When potassium rhodium antimonide (KRh4Sb12) (Im-3, no. 204) is calculated with r2SCAN meta-GGA, the rms Fermi velocity is 2.48 10⁵ m/s, the ωp (E ∥ a) is 1.64 eV, the ωp,b is 1.64 eV and the c-axis plasma energy ħω_p is 1.64 eV.
When YSi2 (P6/mmm) is calculated with r2SCAN meta-GGA, the rms Fermi velocity is 7.79 10⁵ m/s, the ωp (E ∥ a) is 7.85 eV, the ωp,b is 7.85 eV and the c-axis plasma energy ħω_p is 5.37 eV.
We ran r2SCAN meta-GGA on Ir2Ge3 (R-3c) and found that its rms Fermi velocity is 3.33 10⁵ m/s, its ωp (E ∥ a) is 3.64 eV, its ωp,b is 3.64 eV and its c-axis plasma energy ħω_p is 2.66 eV.
We ran r2SCAN meta-GGA on the Pt-Cu-Al compound Pt2CuAl (P4/mmm, no. 123) and found that its rms Fermi velocity is 7.42 10⁵ m/s, its ωp (E ∥ a) is 3.79 eV, its ωp,b is 3.79 eV and its c-axis plasma energy ħω_p is 5.18 eV.
When the Y-Pd-Cd compound Y4PdCd (F-43m, no. 216) is calculated with r2SCAN meta-GGA, the rms Fermi velocity is 1.50 10⁵ m/s, the ωp (E ∥ a) is 1.44 eV, the ωp,b is 1.44 eV and the c-axis plasma energy ħω_p is 1.44 eV.
When iron aluminum silicide (Fe3Al2Si4) (Cmcm, no. 63) is calculated with r2SCAN meta-GGA, the rms Fermi velocity is 5.38 10⁵ m/s, the ωp (E ∥ a) is 5.35 eV, the ωp,b is 1.05 eV and the c-axis plasma energy ħω_p is 1.04 eV.
When TaVSi4 (P2) is calculated with r2SCAN meta-GGA, the rms Fermi velocity is 3.22 10⁵ m/s, the ωp (E ∥ a) is 2.45 eV, the ωp,b is 3.56 eV and the c-axis plasma energy ħω_p is 2.42 eV.
We ran r2SCAN meta-GGA on scandium nitride (Sc2N) (R-3m, no. 166) and found that its rms Fermi velocity is 3.19 10⁵ m/s, its ωp (E ∥ a) is 4.08 eV, its ωp,b is 4.08 eV and its c-axis plasma energy ħω_p is 2.05 eV.
We ran r2SCAN meta-GGA on the Cu-Hf-Ga compound Cu2HfGa (Fm-3m, no. 225) and found that its rms Fermi velocity is 8.61 10⁵ m/s, its ωp (E ∥ a) is 5.97 eV, its ωp,b is 5.97 eV and its c-axis plasma energy ħω_p is 5.97 eV.
We ran r2SCAN meta-GGA on NaNb2O4 (Imm2) and found that its rms Fermi velocity is 2.33 10⁵ m/s, its ωp (E ∥ a) is 2.92 eV, its ωp,b is 0.35 eV and its c-axis plasma energy ħω_p is 2.93 eV.
We ran r2SCAN meta-GGA on scandium thallium boride (Sc3TlB) (Pm-3m, no. 221) and found that its rms Fermi velocity is 2.89 10⁵ m/s.
When the Ru-Be compound RuBe4 (I4/m, no. 87) is calculated with r2SCAN meta-GGA, the rms Fermi velocity is 3.58 10⁵ m/s, the ωp (E ∥ a) is 2.43 eV, the ωp,b is 2.43 eV and the c-axis plasma energy ħω_p is 3.35 eV.
We ran r2SCAN meta-GGA on the V-Co-Ni compound VCo2Ni (R-3m, no. 166) and found that its rms Fermi velocity is 2.13 10⁵ m/s, its ωp (E ∥ a) is 2.66 eV, its ωp,b is 2.66 eV and its c-axis plasma energy ħω_p is 2.59 eV.
We ran r2SCAN meta-GGA on W3Ni3C (Fd-3m) and found that its rms Fermi velocity is 1.44 10⁵ m/s, its ωp (E ∥ a) is 1.91 eV, its ωp,b is 1.91 eV and its c-axis plasma energy ħω_p is 1.91 eV.
We ran r2SCAN meta-GGA on Ti4Zn3Al (Pmmm) and found that its rms Fermi velocity is 4.67 10⁵ m/s, its ωp (E ∥ a) is 3.00 eV, its ωp,b is 4.68 eV and its c-axis plasma energy ħω_p is 4.35 eV.
We ran r2SCAN meta-GGA on Ta3C2O (C2/m, no. 12) and found that its rms Fermi velocity is 5.69 10⁵ m/s, its ωp (E ∥ a) is 2.94 eV, its ωp,b is 5.85 eV and its c-axis plasma energy ħω_p is 4.38 eV.
When AlB2 (P6/mmm) is calculated with r2SCAN meta-GGA, the rms Fermi velocity is 15.27 10⁵ m/s, the ωp (E ∥ a) is 8.41 eV, the ωp,b is 8.41 eV and the c-axis plasma energy ħω_p is 10.52 eV.
We ran r2SCAN meta-GGA on half-Heusler MgNiSb and found that its rms Fermi velocity is 7.23 10⁵ m/s, its ωp (E ∥ a) is 5.93 eV, its ωp,b is 5.93 eV and its c-axis plasma energy ħω_p is 5.93 eV.
When sodium calcium nitride (NaCa2N) (R3m, no. 160) is calculated with r2SCAN meta-GGA, the rms Fermi velocity is 6.74 10⁵ m/s, the ωp (E ∥ a) is 4.50 eV, the ωp,b is 4.50 eV and the c-axis plasma energy ħω_p is 1.06 eV.
We ran r2SCAN meta-GGA on BaGaGe (P63/mmc) and found that its rms Fermi velocity is 4.96 10⁵ m/s, its ωp (E ∥ a) is 3.57 eV, its ωp,b is 3.57 eV and its c-axis plasma energy ħω_p is 2.29 eV.
We ran r2SCAN meta-GGA on hafnium zirconium oxide (HfZr3O) (P-1, no. 2) and found that its rms Fermi velocity is 2.87 10⁵ m/s, its ωp (E ∥ a) is 2.23 eV, its ωp,b is 2.04 eV and its c-axis plasma energy ħω_p is 2.27 eV.
We ran r2SCAN meta-GGA on η-phase (Nb3Ni2Si) and found that its rms Fermi velocity is 1.44 10⁵ m/s, its ωp (E ∥ a) is 1.64 eV, its ωp,b is 1.64 eV and its c-axis plasma energy ħω_p is 1.64 eV.
We ran r2SCAN meta-GGA on the Ca-Ni-In compound Ca2Ni2In (Cmmm, no. 65) and found that its rms Fermi velocity is 5.06 10⁵ m/s, its ωp (E ∥ a) is 4.37 eV, its ωp,b is 4.52 eV and its c-axis plasma energy ħω_p is 4.49 eV.
When tungsten silicide (W2Si) (Fddd, no. 70) is calculated with r2SCAN meta-GGA, the rms Fermi velocity is 3.95 10⁵ m/s, the ωp (E ∥ a) is 3.19 eV, the ωp,b is 3.95 eV and the c-axis plasma energy ħω_p is 2.72 eV.
When Hf8C3N4 (C2/m) is calculated with r2SCAN meta-GGA, the rms Fermi velocity is 6.39 10⁵ m/s, the ωp (E ∥ a) is 4.01 eV, the ωp,b is 3.82 eV and the c-axis plasma energy ħω_p is 3.70 eV.
When Ba5GeBr5 (C2/m, no. 12) is calculated with r2SCAN meta-GGA, the rms Fermi velocity is 4.22 10⁵ m/s, the ωp (E ∥ a) is 1.80 eV, the ωp,b is 2.20 eV and the c-axis plasma energy ħω_p is 1.82 eV.
When the Co-Al compound Co2Al3 (P-3m1, no. 164) is calculated with r2SCAN meta-GGA, the rms Fermi velocity is 4.03 10⁵ m/s, the ωp (E ∥ a) is 4.95 eV, the ωp,b is 4.95 eV and the c-axis plasma energy ħω_p is 4.36 eV.
We ran r2SCAN meta-GGA on C14 WBe2 and found that its rms Fermi velocity is 3.54 10⁵ m/s.
When lithium hafnium nitride (LiHf3N4) (I4/mmm, no. 139) is calculated with r2SCAN meta-GGA, the rms Fermi velocity is 9.08 10⁵ m/s, the ωp (E ∥ a) is 5.40 eV, the ωp,b is 5.40 eV and the c-axis plasma energy ħω_p is 4.13 eV.
When Ti2As3Se (P4mm, no. 99) is calculated with r2SCAN meta-GGA, the rms Fermi velocity is 5.79 10⁵ m/s, the ωp (E ∥ a) is 4.66 eV, the ωp,b is 4.66 eV and the c-axis plasma energy ħω_p is 1.21 eV.
When hafnium niobium nitride (Hf3NbN4) (R-3m, no. 166) is calculated with r2SCAN meta-GGA, the rms Fermi velocity is 8.73 10⁵ m/s, the ωp (E ∥ a) is 8.22 eV, the ωp,b is 8.22 eV and the c-axis plasma energy ħω_p is 5.87 eV.
We ran r2SCAN meta-GGA on scandium carbide (Sc3C) (C2/m, no. 12) and found that its rms Fermi velocity is 1.90 10⁵ m/s.